Simulation summary

## O vacancy near the interface in HfO₂/SiO₂/Si(001), 0.3 Å into the Si from interface 1, the upper (001) face of Si against SiO2, total charge 0, reaction: Si-Si + NH3 → Si-NH2 + H-Si
r²SCAN + transition-state theory with a kT/h prefactor results
remark: one path at one site in one model; not checked against measurements
log10 of the ZPE-corrected forward rate constant in s⁻¹ at 125 °C: -32.9
log10 of the ZPE-corrected forward rate constant in s⁻¹ at 400 °C: -13.9
base-10 logarithm of the reverse rate constant (s⁻¹) including zero-point energy at 125 °C: -3.3
base-10 logarithm of the reverse rate constant (s⁻¹) including zero-point energy at 400 °C: 3.6

## normal O site near the interface of an amorphous Al₂O₃ film on amorphous InGa₃Zn₂O₈, 5.2 Å into the amorphous Al2O3 from interface 1, total charge +1, reaction: O-H → H on another O, sought towards the channel's middle
HSE06 + transition-state theory with a kT/h prefactor results
remark: one path at one site in one model; the reactants have a lower arrangement; not checked against measurements
log10 of the ZPE-corrected forward rate constant in s⁻¹ at 125 °C: 8.1
log10 of the ZPE-corrected forward rate constant in s⁻¹ at 400 °C: 10.3

## a C dangling bond (backed by three C, a C on a Si site of the top layer) near the interface of SiO2 on the polar faces of 4H-SiC (model 4), 0.9 Å into the 4H-SiC from interface 1, the Si face, (0001), of 4H-SiC against SiO2, total charge 0, reaction: C• + H2 → C-H + H
r²SCAN+rVV10 + transition-state theory with a kT/h prefactor results
remark: one path at one site in one model; the same calculation in HSE06 missed its lab check
log10 of the ZPE-corrected forward rate constant in s⁻¹ at 125 °C: 7.2
log10 of the ZPE-corrected forward rate constant in s⁻¹ at 400 °C: 9.8

## an O vacancy near the interface of amorphous La2O3 on amorphous SiO2, 0.3 Å into the amorphous SiO2 from interface 1, total charge +1, reaction: H in the O vacancy → the vacancy + H on a nearby anion
HISS + transition-state theory with a kT/h prefactor results
remark: one path at one site in one model; not checked against measurements
log10 of the ZPE-corrected forward rate constant in s⁻¹ at 125 °C: -12.7
log10 of the ZPE-corrected forward rate constant in s⁻¹ at 400 °C: -2.0

## Ge dangling bond back-bonded to two Ge and one O near the Al₂O₃/Ge(001) interface, 0.3 Å into the Ge from interface 2, the lower (001) face of Ge against Al2O3, total charge 0, reaction: Ge• + H2 → Ge-H + H
RPBE + transition-state theory with a kT/h prefactor results
remark: one path at one site in one model; the released atom ends up bonded, not free; an end point may not be fully relaxed; more than one step, with one saddle converged; the path dips below its start; not checked against measurements
log10 of the ZPE-corrected forward rate constant in s⁻¹ at 125 °C: 1.3
log10 of the ZPE-corrected forward rate constant in s⁻¹ at 400 °C: 6.3

## regular Si-O bond near the interface of SiO2 on the polar faces of GaN, 1.3 Å into the amorphous SiO2 from interface 1, the Ga face, (0001), of GaN against SiO2, total charge 0, reaction: among the atoms of Si-O + H2, a step that breaks Ga-O and H-H and forms Ga-H and O-H
HSE06 + transition-state theory with a kT/h prefactor results
remark: one path at one site in one model; a more direct path may be much lower; not checked against measurements
log10 of the ZPE-corrected forward rate constant in s⁻¹ at 125 °C: -20.2
log10 of the ZPE-corrected forward rate constant in s⁻¹ at 400 °C: -6.5
base-10 logarithm of the reverse rate constant (s⁻¹) including zero-point energy at 125 °C: -16.7
base-10 logarithm of the reverse rate constant (s⁻¹) including zero-point energy at 400 °C: -4.4

## Ge dangling bond backed by two Ge atoms and one Si atom near the interface of SiO₂ on Si₀.₂₅Ge₀.₇₅(001) at its own lattice constant, 0.5 Å into the Si0.25Ge0.75 from interface 2, total charge 0, reaction: Ge• + H2 → Ge-H + H
HSE06 + transition-state theory with a kT/h prefactor results
remark: one path at one site in one model; the released atom ends up bonded, not free; more than one step, with one saddle converged; this method missed its lab check
log10 of the ZPE-corrected forward rate constant in s⁻¹ at 125 °C: -4.1
log10 of the ZPE-corrected forward rate constant in s⁻¹ at 400 °C: 3.1

## a Si dangling bond (backed by three Si) near the interface of SiO2 on Si0.75Ge0.25(001) strained to Si, 0.8 Å into the Si0.75Ge0.25 from interface 2, total charge -1, reaction: Si-H → H in one of that atom's back bonds
r²SCAN + transition-state theory with a kT/h prefactor results
remark: one path at one site in one model; a carrier stays in the bands, so the reacting atoms have another charge; the same calculation in HSE06 missed its lab check
log10 of the ZPE-corrected forward rate constant in s⁻¹ at 125 °C: -7.9
log10 of the ZPE-corrected forward rate constant in s⁻¹ at 400 °C: 0.9
base-10 logarithm of the reverse rate constant (s⁻¹) including zero-point energy at 125 °C: 9.9
base-10 logarithm of the reverse rate constant (s⁻¹) including zero-point energy at 400 °C: 11.4

## regular Al-Sn bond near the interface of amorphous Al2O3 on SnO(001), 0.7 Å into the SnO from interface 1, total charge 0, reaction: Al-Sn + H2 → Al-H + H-Sn
HISS + transition-state theory with a kT/h prefactor results
remark: one path at one site in one model; the reactants have a lower arrangement; not checked against measurements
log10 of the ZPE-corrected forward rate constant in s⁻¹ at 125 °C: -20.4
log10 of the ZPE-corrected forward rate constant in s⁻¹ at 400 °C: -6.5

## Si dangling bond back-bonded to two Si and one O near the HfO₂/Si(001) interface, 0.6 Å into the Si from interface 2, the lower (001) face of Si against HfO2, total charge 0, reaction: Si-H → bare Si + H in a nearby bond
RPBE + transition-state theory with a kT/h prefactor results
remark: one path at one site in one model; the same calculation in HSE06 missed its lab check
log10 of the ZPE-corrected forward rate constant in s⁻¹ at 125 °C: -17.2
log10 of the ZPE-corrected forward rate constant in s⁻¹ at 400 °C: -4.6
base-10 logarithm of the reverse rate constant (s⁻¹) including zero-point energy at 125 °C: 8.3
base-10 logarithm of the reverse rate constant (s⁻¹) including zero-point energy at 400 °C: 10.4

## regular Al-O bond near the interface of Al2O3 on As-terminated In0.5Ga0.5As(001), 1.0 Å into the amorphous Al2O3 from interface 1, the upper As-terminated (001) face of In0.5Ga0.5As against Al2O3, total charge 0, reaction: Al-O + H2O → Al-OH + H-O
HISS + transition-state theory with a kT/h prefactor results
remark: one path at one site in one model; the bonds that change differ from those named; the reactants have a lower arrangement; not checked against measurements
log10 of the ZPE-corrected forward rate constant in s⁻¹ at 125 °C: 0.7
log10 of the ZPE-corrected forward rate constant in s⁻¹ at 400 °C: 5.9

## nitrogen vacancy (V_N) in the vicinity of the Al₂O₃/GaN(0001) interface, 1.5 Å into the GaN from interface 1, the Ga face, (0001), of GaN against Al2O3, total charge +1, reaction: the N vacancy + H2 → 2 H on its cations
r²SCAN + transition-state theory with a kT/h prefactor results
remark: one path at one site in one model; not checked against measurements
log10 of the ZPE-corrected forward rate constant in s⁻¹ at 125 °C: 3.8
log10 of the ZPE-corrected forward rate constant in s⁻¹ at 400 °C: 7.7
base-10 logarithm of the reverse rate constant (s⁻¹) including zero-point energy at 125 °C: -9.3
base-10 logarithm of the reverse rate constant (s⁻¹) including zero-point energy at 400 °C: 0.0

## intact Hf–O bond near the amorphous HfO₂/amorphous In₂O₃ interface, 2.0 Å into the amorphous HfO2 from interface 1, total charge 0, reaction: Hf-O + H2O → Hf-OH + H-O
HISS + transition-state theory with a kT/h prefactor results
remark: one path at one site in one model; the bonds that change differ from those named; may include a change elsewhere in the stack; not checked against measurements
log10 of the ZPE-corrected forward rate constant in s⁻¹ at 125 °C: -6.5
log10 of the ZPE-corrected forward rate constant in s⁻¹ at 400 °C: 1.6
base-10 logarithm of the reverse rate constant (s⁻¹) including zero-point energy at 125 °C: -6.0
base-10 logarithm of the reverse rate constant (s⁻¹) including zero-point energy at 400 °C: 2.0

## Si dangling bond back-bonded to three Si atoms near the Si₂N₂O/Si(001) interface, 1.0 Å into the Si from interface 2, total charge 0, reaction: Si-H → H in one of that atom's back bonds
RPBE + transition-state theory with a kT/h prefactor results
remark: one path at one site in one model; the same calculation in HSE06 missed its lab check
log10 of the ZPE-corrected forward rate constant in s⁻¹ at 125 °C: -5.8
log10 of the ZPE-corrected forward rate constant in s⁻¹ at 400 °C: 2.1
base-10 logarithm of the reverse rate constant (s⁻¹) including zero-point energy at 125 °C: 10.6
base-10 logarithm of the reverse rate constant (s⁻¹) including zero-point energy at 400 °C: 11.8

## a Si dangling bond (backed by two O and one Si) near the interface of SiO2 on Si(110), 1.4 Å into the amorphous SiO2 from interface 1, total charge 0, reaction: Si• + NH3 → Si-NH2 + H
RPBE + transition-state theory with a kT/h prefactor results
remark: one path at one site in one model; the released atom ends up bonded, not free; an end point may not be fully relaxed; more than one step, with one saddle converged; not checked against measurements
log10 of the ZPE-corrected forward rate constant in s⁻¹ at 125 °C: 11.0
log10 of the ZPE-corrected forward rate constant in s⁻¹ at 400 °C: 12.0

## V_O near the a-HfO₂/a-InGa₃Zn₂O₈ interface, 2.6 Å into the amorphous InGa3Zn2O8 from interface 2, total charge 0, reaction: the O vacancy + H2 → 2 H on its cations
RPBE + transition-state theory with a kT/h prefactor results
remark: one path at one site in one model; the H2 is bound to the site; not checked against measurements
log10 of the ZPE-corrected forward rate constant in s⁻¹ at 125 °C: 8.7
log10 of the ZPE-corrected forward rate constant in s⁻¹ at 400 °C: 10.7
base-10 logarithm of the reverse rate constant (s⁻¹) including zero-point energy at 125 °C: 1.0
base-10 logarithm of the reverse rate constant (s⁻¹) including zero-point energy at 400 °C: 6.1